[PET-OMAD-S (machine-learned potential)] AuGa₃ [Fm3̄m, #225]: volume = 17 Å³/atom
[PET-OMat-S (machine-learned potential)] TaW3Mo2N6 [P3m1], +1.6% biaxial strain in the (0001) plane: volume = 11 Å³/atom